- diamond-cubic germanium (space group #227), copper on a lattice site (Cu_Ge), at the measured lattice, charge -2, spin 1/2, about Cs symmetry, nucleus: Ge with 1 Cu at 2.30 Å and 3 Ge at 2.43 to 2.47 Å, 3.73 Å from the atom with the most spin, mean of 2 alike: r2SCAN on HSE06 geometries (remark: probably depends on the cell's size; sensitive to the k-mesh; the isotropic part lacks core polarization) ⁷³Ge isotropic HF parameter a -18.0 MHz, ⁷³Ge axial hyperfine parameter b (defined by A∥ = a + 2b) -2.01 MHz
- alpha-quartz germanium(IV) oxide, aluminum substitutional on germanium (Al_Ge), charge +1, spin 1, about C2 symmetry, nucleus: Ge with 4 O at 1.71 to 1.86 Å, 1.86 Å from the atom with the most spin, mean of 2 alike: PBEsol on HSE06 geometries (remark: the isotropic part lacks core polarization) ⁷³Ge isotropic HF parameter a 5.72 MHz, ⁷³Ge axial hyperfine parameter b (defined by A∥ = a + 2b) 0.14 MHz